crystal & space group & case & functional & remark & surface energy [J/m2] \\
\hline
Sc3Ir2Cu & Cmmm & (100) surface, 4.6 Å film & LDA & doubtful: it includes the strain energy of another functional's geometry & 1.9 \\
trigonal MgLaNi$_2$P$_2$ & P$\bar{3}$m1 & (11$\bar{2}$0) surface plane, 5.9 Å thick & LDA & doubtful: it includes the strain energy of another functional's geometry & 1.5 \\
Y2ZrZn3 & P-3m1 & (10-10) surface, 12.6 Å film & r²SCAN+SOC & doubtful: it includes the strain energy of another functional's geometry & 1.4 \\
hexagonal LiCaSn & P$\bar{6}$m2 & (11$\bar{2}$0) surface plane, 4.9 Å thick & mBEEF & doubtful: it includes the strain energy of another functional's geometry & 0.7 \\
tetragonal RhCu$_8$ & I4/mmm & (110) surface plane, 16.1 Å thick & PET-MAD-S 1.6 (machine-learned potential) & - & 1.8 \\
MgHg2Te3 & Cmc21 & (100) surface, 13.7 Å film & r²SCAN+SOC & doubtful: it includes the strain energy of another functional's geometry & 0.1 \\
orthorhombic Na$_3$Sr$_2$CaSb$_2$Bi & Amm2 & (010) surface plane, 20.9 Å thick & AM05 & doubtful: it includes the strain energy of another functional's geometry & 0.7 \\
HfPd4Al3 & R-3m & (11-20) surface, 11.0 Å film & GGA-PBEsol & - & 1.4 \\